| formula | symmetry | case | method | result |
|---|---|---|---|---|
| CSi₃O₈ | C2/m, No. 12 | - | r2SCAN+D3(BJ) | lowest optical phonon at the zone centre (negative if imaginary) -463.8 cm⁻¹; mean electronic relative permittivity 3.936; long-wavelength refractive index (mean over directions) 1.984 |
| Cs₂Sn₂Cl₃I₃ | P-4m2, No. 115 | - | DFT-PBE | lowest optical phonon at the zone centre (negative if imaginary) -125.0 cm⁻¹ |
| ZnSe | P6222 | - | Stillinger-Weber (force field) | lowest optical phonon at the zone centre (negative if imaginary) 77.76 cm⁻¹ |
| GaAl₃Sb₂As₂ | Pm, No. 6 | -1% [010] uniaxial strain | PET-OMat-S (machine-learned potential) | lowest optical phonon at the zone centre (negative if imaginary) 51.70 cm⁻¹ |
| Co₂AlCu | P-6m2, No. 187 | - | MACE-MPA-0 (machine-learned potential) | lowest optical phonon at the zone centre (negative if imaginary) 101.3 cm⁻¹ |
| Cu₃Sn | P6₃/mmc, No. 194 | +3% [1-100] uniaxial strain | MACE-MPA-0 (machine-learned potential) | lowest optical phonon at the zone centre (negative if imaginary) 71.76 cm⁻¹ |
| AlGaP₂ | P-4m2, No. 115 | - | GFN1-xTB (tight binding) | lowest optical phonon at the zone centre (negative if imaginary) 106.0 cm⁻¹ |
| HfMo₂N₃ | Cm, No. 8 | - | PET-MAD-S 1.6 (machine-learned potential) | lowest optical phonon at the zone centre (negative if imaginary) 94.46 cm⁻¹ |
| Be | P6₃/mmc, No. 194 | under an applied pressure of 4 GPa | DFT-PBEsol | lowest optical phonon at the zone centre (negative if imaginary) 484.2 cm⁻¹ |
| SrCaAsCl | Pmmm, No. 47 | - | rev-vdW-DF2 | lowest optical phonon at the zone centre (negative if imaginary) 50.79 cm⁻¹ |
| Ba3P | P63/mcm | at 4 GPa | DFT (LDA) | lowest optical phonon at the zone centre (negative if imaginary) -57.29 cm⁻¹ |
| tetragonal LaC₂ | I4/mmm, No. 139 | under an applied pressure of 4 GPa | SevenNet-0 (machine-learned potential) | lowest optical phonon at the zone centre (negative if imaginary) 200.8 cm⁻¹ |
| Mg₄GaSb | R-3m, No. 166 | - | PET-OMAD-S (machine-learned potential) | lowest optical phonon at the zone centre (negative if imaginary) 69.03 cm⁻¹ |
| wurtzite CdS | P6₃mc, No. 186 | -2.4% (0001) biaxial strain | Stillinger-Weber (force field) | lowest optical phonon at the zone centre (negative if imaginary) 97.26 cm⁻¹ |
| NbMoN₂ | P-6m2, No. 187 | - | DFT-PBEsol | lowest optical phonon at the zone centre (negative if imaginary) 185.5 cm⁻¹ |
| In₃Ga₃N₄As₂ | P3m1, No. 156 | - | PET-MAD-S 1.6 (machine-learned potential) | lowest optical phonon at the zone centre (negative if imaginary) 34.64 cm⁻¹ |